DFT results

r2SCAN+rVV10 predicts that C7H5FO2 (P21/c) has a mean Bader charge (C) of 0.31 e, a mean Bader charge (H) of 0.20 e, a mean Bader charge (O) of -1.24 e and a mean Bader charge (F) of -0.69 e. r2SCAN+rVV10 gives HgSb2I6 (P-31m) a formation energy of -0.25 eV per atom.